Calculated properties

DFT (PBEsol) run on Ta2NbW6Al3 [Immm] finished: formation energy = 0.1 eV/atom
DFT-LDA run on Si4C3Ge [Pmn2_1] (remark: doubtful: it includes the strain energy of another functional's geometry) finished: formation energy = 0.1 eV/atom
r2SCAN+SOC run on Ta2W2Mo [R-3m] finished: formation energy = -0.1 eV/atom
DFT (PBEsol) run on In3Al2P3Sb2 [R3m] finished: formation energy = -0.2 eV/atom